First-principles data

| Formula | Space group | Case | Method | Calculated energy gap [eV] |
|---|---|---|---|---|
| calcite-type GaBO₃ | R3̄c | +1.5% biaxial strain in the (0001) plane | GGA-PBE | 3.5 |